Calculated properties

Within PET-MAD-S 1.6 (machine-learned potential), Cd₃Sb₂ (P3̄m1, trigonal) is found to have a second-order elastic constant C44 of 9.23 GPa, a Poisson's ratio ν_H in the Hill approximation of 0.410, an aggregate compressional wave velocity V_P of 2.825 km/s, a polycrystalline transverse sound velocity of 1.106 km/s and an elastic-constant Debye temperature T_D of 123.8 K.